Simulation summary

According to r2SCAN, La₂CoPtC [P4/mmm, No. 123] has an electrons per atom (filled shells, Pt 5d) of 9.0, a band centre from the Fermi level (filled shells, Pt 5d) of -3.07 eV, an electrons per atom (filled shells, C 2p) of 3.3 and a band centre from the Fermi level (filled shells, C 2p) of -3.04 eV.
According to r2SCAN, La₂Ir₂CuSi₃ [Amm2, No. 38] has a colour CIELAB (L*) of 74, a colour CIELAB (a*) of -1, a colour CIELAB (b*) of 6 and a colour CIELAB (C*) of 6.
According to r2SCAN+U, Ba₂FePtO₆ [Fm-3m, No. 225] has a mean Bader charge (Ba) of 1.59 e, a mean Bader charge (Fe) of 1.92 e, a mean Bader charge (Pt) of 1.76 e and a mean Bader charge (O) of -1.14 e.
At the r2SCAN level, Er3AlC [Pm-3m] shows an interband ε2 (0.5 eV) of 28, an interband ε2 (0.75 eV) of 21, an interband ε2 (1 eV) of 17, an interband ε2 (1.25 eV) of 15, an interband ε2 (1.5 eV) of 13 and an interband ε2 (2 eV) of 14.